r2SCAN meta-GGA gives La2Au4SnGe3 (P-4m2) a Drude plasma energy ħΩ_p of 3.94 eV, a √⟨v_F²⟩ of 5.68 ×10⁵ m/s, an electrical resistivity times electron MFP of 19.5 ×10⁻¹⁶ Ω m², a plasma frequency along the direction where it is lowest of 3.15 eV, a maximum Drude plasma frequency of 4.28 eV and a ρλ product along the best axis of 16.6 ×10⁻¹⁶ Ω m².